Within GGA-PBEsol, gallium at the aluminum position (GaAl) (4-fold site) in Al<sub>3</sub>CuPt<sub>4</sub>Sr<sub>2</sub> [P-4m2] (1 out of 12) is found to have a DOS within ~0.4 eV of E<sub>F</sub> of 0.451 states/eV per atom. Pb3SnSe2Te2 [P4mm] was studied in HSE12, where its calculated largest gap near E<sub>F</sub> equals 0.372 eV and its calculated E<sub>gap</sub> (HOMO-LUMO) equals 0.372 eV. Fe<sub>3</sub>Ni<sub>2</sub>Pd<sub>4</sub> [C2/m] was studied in r²SCAN, where its crystal density equals 9.928 g/cc, its average distance from each atom to its closest neighbor equals 2.577 Å, its unit cell dimension a equals 8.319 Å, its unit-cell parameter b equals 3.798 Å, its lattice parameter c equals 7.888 Å and its angle between the a and c axes of the conventional cell equals 107.5 degrees. The (101) surface of Sr4CaZn [P4/mmm] (11.5 Å film) was studied in GGA-PBEsol, where its DOS within ~0.2 eV of E<sub>F</sub> equals 1.430 states/eV per atom. Within vdW-DF-cx+U, mercury at the silver position (HgAg) in AgF<sub>6</sub>FeRb<sub>2</sub> [Fm-3m] (1 out of 4) (remark: not the ground state) is found to have a max. atomic spin moment m<sub>s</sub> of 4.380 μB. Palladium at the gold position (PdAu) in beta-AuTi<sub>3</sub> (1 out of 16) was studied in r2SCAN+SOC, where its DOS within ~0.4 eV of E<sub>F</sub> equals 0.993 states/eV per atom. Vanadium at the titanium position in AlNTi [I-4m2] (1 out of 10) was studied in HSE (remark: doubtful: the cell isn't fully relaxed), where its energy of substitution equals 0.33 eV. Within GGA-PBEsol, a thin (101)-oriented layer of As<sub>2</sub>BaRu<sub>2</sub> (thickness t ≈ 8 Å (ordered-cell indices), Bi substitution at the outermost As sites) is found to have a DOS within ~0.2 eV of E<sub>F</sub> of 0.972 states/eV per atom. Within r2SCAN+D4, Ga<sub>2</sub>Se<sub>4</sub>Te [C2/m] is found to have a heat of formation of -0.50 eV/atom. A thin (11-20)-oriented layer of BeS<sub>2</sub>Zn (around 7 Å thick, {110} surface in the parent cubic setting) was studied in LDA, where its E<sub>vac</sub> − E<sub>CBM</sub> equals 3.27 eV. Within HSE, rhombohedral graphite (C) [R-3m] is found to have a calculated E<sub>gap</sub> (HOMO-LUMO) of 0.047 eV. Ruthenium at the titanium position (RuTi) in beta-Al<sub>2</sub>O<sub>5</sub>Ti (25% Ru doping) was studied in r²SCAN, where its net magnetic moment of the simulation cell (spin only) equals 2 μB.